Simulation summary

ordered Hf0.5Ti0.5S2 (space group No. 164), (0001)-plane biaxial strain: +2% by MACE-MPA-0+D3(BJ) (machine-learned potential) -> volume 20.8 Å3/atom
BaPbZr2O6 (space group P4mm) by r²SCAN -> volume 14.7 Å3/atom
ordered Si0.5Ge0.5 (space group No. 194) by PET-MAD-S 1.6 (machine-learned potential) -> volume 17.7 Å3/atom
ClIn4SSe2 (space group No. 8) by PBE -> volume 29.1 Å3/atom
ordered Sc0.75Al0.25N (space group No. 11), (001)-plane biaxial strain: -1.2% by PBEsol -> volume 10.3 Å3/atom
InGa2Al2As5 (space group R3m) by PET-MAD-S 1.6 (machine-learned potential) -> volume 23.9 Å3/atom
Ga2InP3 (space group No. 186) by SevenNet-l3i5 (machine-learned potential) -> volume 22.7 Å3/atom
Cd2S2SeZn (space group No. 44), +3% strain applied along the [100] axis by Stillinger-Weber (force field) -> volume 24.5 Å3/atom